First-principles data

ordered Sn0.25Si0.25Ge0.5 (space group R3m, No. 160), aluminum substituting for tin, 1 in every 7 substituted by PBEsol → substitution energy 0.01 eV
WMo3Se2Te6 (space group Imm2), Sb substituting for Se, 1 in 4 by LDA (remark: doubtful: it includes the strain energy of another functional's geometry) → substitution energy 1.65 eV
lithium hexafluoroarsenate(V) (space group R-3, No. 148), silicon substituting for arsenic, 1 in every 4 substituted by r²SCAN (remark: doubtful: two programs disagree under PBEsol) → substitution energy -2.10 eV
HfZrTiN3 (space group P3m1), Sn substituting for Hf, 1 in 4 by PBEsol (remark: doubtful) → substitution energy 6.34 eV
Ga2AlP2As (space group P3m1, No. 156), germanium substituting for aluminum, 1 in every 4 substituted by PBEsol+D3(BJ) → substitution energy 1.53 eV
Ag5PS4Cl2 (space group Amm2, No. 38), germanium substituting for phosphorus, 1 in every 4 substituted by r²SCAN → substitution energy 0.50 eV
Mg2VBr6 (space group P-31m, No. 162), cadmium substituting for magnesium, 1 in every 6 substituted by PET-OMat-S (machine-learned potential) → substitution energy 1.89 eV
In5AlP2As4 (space group Pm), Si substituting for As (site 2 of 4), 1 in 8 by WC (remark: doubtful: it includes the strain energy of another functional's geometry) → substitution energy 1.42 eV